fluorite-type silicon(IV) oxide
functional: rigid-ion Morse (force field)
energy relative to the P212121 structure: 1149 meV/atom

Mo2ZrTiN4 in Pmm2
functional: PBE
density of states within about 0.2 eV of the Fermi level: 0.513 states/eV per atom

ordered Sn0.4Ge0.2Si0.4 in R3m, ε_biax = +1% in the (0001) plane
functional: PBEsol
lattice constant a: 4.236 Å
lattice constant c: 51.20 Å
density: 4.587 g/cm³
mean distance to the nearest neighbour: 2.544 Å
shortest distance from Ge to its first shell of neighbours: 2.392 Å
longest distance from Ge to its first shell of neighbours: 2.658 Å

GaSb in P4/mmm
functional: PBEsol
formation energy: 0.1 eV per atom
measured: GaSb (zincblende, F-43m): formation enthalpy = -43.9 kJ/mol, or -0.227 eV/atom (300 K)

VAsCl in Amm2, ε_biax = -4.5% in the (100) plane
functional: PBE+D3(BJ)
lattice constant a: 13.51 Å
lattice constant b: 2.978 Å
lattice constant c: 4.904 Å
density: 5.433 g/cm³
mean distance to the nearest neighbour: 2.454 Å
shortest distance from As to its first shell of neighbours: 2.564 Å

HfSnO4 in I4_1/a, P = 12 GPa
functional: r2SCAN
mean electron effective mass: 0.43 electron masses

VCrMo4N6 in P3m1
functional: PET-OMat-S (machine-learned potential)
elastic constant C44: 264.9 GPa
Poisson's ratio (Hill average): 0.229
longitudinal speed of sound in a polycrystal: 8.476 km/s
transverse speed of sound in a polycrystal: 5.027 km/s
elastic Debye temperature: 780.7 K

C49 HfSi2 in Cmcm
functional: r2SCAN
density of states within about 0.2 eV of the Fermi level: 0.222 states/eV per atom